{"compound": "Cu3AsS4", "space_group": "P-43m", "system": "Si-on-Cu substitution (Si(Cu)), 1 out of 12", "method": "HSE06", "remark": "doubtful: it includes the strain energy of another functional's geometry", "substitution energy E_sub [eV]": -0.06}
{"compound": "ordered Ba2AuAs0.5P0.5", "space_group": "P2/m", "system": "S-on-P substitution (S(P)), 1 out of 4", "method": "PET-OMat-S (machine-learned potential)", "substitution energy E_sub [eV]": -2.08}
{"compound": "ScCu9Ga2", "space_group": "R-3m", "system": "Al substituting for Ga, 1 in 8", "method": "HSE06", "substitution energy E_sub [eV]": -0.23}
{"compound": "Al5Mo", "space_group": "P6_322", "system": "vanadium-on-Mo substitution, 1 out of 6", "method": "PBEsol", "substitution energy E_sub [eV]": 0.49}
{"compound": "Mg3Ge2", "space_group": "P43212", "system": "Ga substituting for Ge, 1 in 16", "method": "LDA", "remark": "doubtful: it includes the strain energy of another functional's geometry", "substitution energy E_sub [eV]": -0.04}
{"compound": "HfCrAs2", "space_group": "P-3m1", "system": "Zr-on-Hf substitution (Zr(Hf)), 1 out of 8", "method": "PET-OMat-S (machine-learned potential)", "substitution energy E_sub [eV]": -0.30}
{"compound": "PtTl2Cl4Br2", "space_group": "I4/mmm", "system": "Bi-on-Pt substitution (Bi(Pt)), 1 out of 4", "method": "HSE06", "remark": "doubtful: it includes the strain energy of another functional's geometry", "substitution energy E_sub [eV]": 0.01}
{"compound": "AuRh3Y4", "space_group": "P4/mmm", "system": "Hf-on-Y substitution (Hf(Y)) (13-fold site), 1 out of 16", "method": "SevenNet-l3i5 (machine-learned potential)", "substitution energy E_sub [eV]": 0.29}